DFT results

We ran PET-MAD-S 1.6 (machine-learned potential) on zinc-blende ZnS [F-43m] and found that its orientation-averaged phonon thermal conductivity at 300 K is 44.78 W/(m·K) and its isotopically pure lattice thermal conductivity κ_pure at 300 K, averaged over x, y and z is 52.03 W/(m·K). As measured, it has a thermal conductivity of 27 W/(m K) (cubic, single crystal, undoped).

When hexagonal N3 Ti1 W2 [P6_3mc, hexagonal] is calculated with PET-OMAD-S (machine-learned potential), the atomic volume is 11.7 Å³/atom.

We ran hybrid DFT (HSE06) on Zr2W2C3 [Imm2] and found that its electronic density of states near the Fermi level (within about 0.2 eV) is 0.354 states/eV per atom.

We ran DFT (r2SCAN) on rhombohedral Cs1 Sc1 Se1 Te1 [R3m, rhombohedral] and found that its me* is 0.66 mₑ.

When tetragonal O6 Sc2 Sr3 [I4/mmm, tetragonal] is calculated with PET-MAD-S 1.6+D3(BJ) (machine-learned potential), the elastic stiffness constant C44 is 52.19 GPa, the Poisson's ratio (Voigt–Reuss–Hill average) is 0.284, the speed of sound (longitudinal, polycrystalline) is 6.361 km/s, the polycrystalline transverse sound velocity is 3.496 km/s and the Debye temperature derived from elastic moduli is 471.9 K.

We ran mBEEF on tetragonal Ag1 F6 Ta1 [P4_2/mcm, tetragonal] and found that its calculated Eg is 4.07 eV.

We ran DFT (PBEsol) on triclinic Bi1 Ga6 N2 P2 Sb1 [P1, triclinic] and found that its formation energy from the elements is -0.11 eV/atom.

When tetragonal Mo3 Ta1 [P4/mmm, tetragonal] is calculated with DFT (r2SCAN), the lattice constant a is 3.186 Å, the lattice parameter c is 6.388 Å, the mass density is 12.01 g cm⁻³ and the average nearest-neighbor distance ⟨dNN⟩ is 2.750 Å.